{"compound": "LiInTe2", "space_group": "P3m1", "system": "(11-20) surface, 9.2 Å film", "method": "PBE+D3(BJ)", "VBM depth below vacuum [eV]": 5.4}
{"compound": "BaCP2", "space_group": "R-3m", "method": "PBEsol", "lattice parameter a [angstrom]": 5.186, "c [angstrom]": 17.27, "ρ_calc [g/cm^3]": 2.617, "mean nearest-neighbour (NN) spacing [angstrom]": 2.046, "shortest interatomic distance d_min [angstrom]": 1.649}